First-principles data

We ran harmonic transition-state theory on optB88-vdW//rev-vdW-DF2 on the reaction Ru(CH2CHCHCH2)(PhEt)* → Ru(CH2CHCHCH)(PhEt)* + H* on Ru(0001) precovered with 1.3 PhEt per nm² (1.59 nm² cell, PhEt: ethylbenzene) (remark: the same calculation in rev-vdW-DF2 missed its lab check on clean surfaces' barriers; may be too fast, as any rise to the separated fragments isn't counted) and found that its log₁₀ of the forward rate constant kf (s⁻¹) at 200 °C is 8.9, its log₁₀ of the forward rate constant kf (s⁻¹) at 300 °C is 9.5, its log₁₀ of the forward rate constant kf (s⁻¹) at 400 °C is 10.0 and its log10 of the reactive sticking probability at 300 °C, assuming no blocking by the layer is 0.0.